{"formula": "gas-phase reaction e + Sb(SiH3)2 → SiH3⁺ + Sb(SiH3) + 2e", "xc": "ωB97M-V//ωB97X-D3(BJ)", "remark": "not checked against measurements", "0 K thermochemical threshold energy [eV]": 10.37}
{"formula": "Al6Re", "sg": "Cmcm", "xc": "HSE06 hybrid DFT", "remark": "not checked against measurements", "(ρ₀λ)_a, constant mean free path [×10⁻¹⁶ Ω m²]": 56.2, "ρ₀λ product along b (constant mean free path approximation) [×10⁻¹⁶ Ω m²]": 27.5, "ρλ along the c axis at constant λ [×10⁻¹⁶ Ω m²]": 21.6, "ρλ averaged over directions at constant λ [×10⁻¹⁶ Ω m²]": 29.9}
{"formula": "beta-Ga2O3", "sg": "C2/m", "case": "interstitial As, in the lowest form on its migration path", "xc": "HSE06 hybrid DFT", "remark": "a rival form or path lies close; not checked against measurements", "lowest eigenvalue of the elastic dipole tensor in charge state +3, with the Fermi level at the VBM (positive for lattice expansion) [eV]": 22.1, "middle eigenvalue of the elastic dipole tensor, charge state +3, EF at the valence band maximum (positive for lattice expansion) [eV]": 23.1, "most positive principal value of the elastic dipole tensor for charge state +3, Fermi level pinned at the VBM (positive for an expansive defect) [eV]": 27.0}
{"formula": "SiO2-covered Si(001) (model #2)", "case": "Si atom (bonded to 1 H at 1.48 Å, 2 O at 1.61 to 1.64 Å and 1 Si at 2.36 Å; bonded to the added H; 0.6 Å into the Si from the interface) at a regular Si-Si bond with added 2 H (charge 0; 1.3 Å into the Si from the interface) in a stack", "xc": "r2SCAN ΔSCF on HSE06 geometries", "remark": "atoms' shifts narrowly missed their lab check; one small model of the interface; atoms move off their sites; the named bond stays whole, and another breaks; the frozen core made Si's shifts 12% too large in test molecules", "Si 2p core-level shift relative to the same atom in the defect-free structure [eV]": 0.12}